We ran PBE on NiCu₂ (space group I4/mmm) ((001) plane strained biaxially by +1.6%) and found that its lattice strain Δd/d_0 of the (001) planes is -2.421 %.
When Na₂CaOF₂ (space group P4/mmm) ((001) plane strained biaxially by +0.5%) is calculated with PBEsol, the lattice strain Δd/d_0 of the (001) planes is -0.169 %.
We ran PBEsol on chalcopyrite CuInSe2 (space group I-42d) (-0.75% biaxial strain in the (001) plane) and found that its lattice strain Δd/d_0 of the (001) planes is 0.998 %.
We ran PBE on Ba2CaTi3O9 (space group P4/mmm) (+1.5% biaxial strain in the (001) plane) and found that its lattice strain Δd/d_0 of the (001) planes is -0.976 %.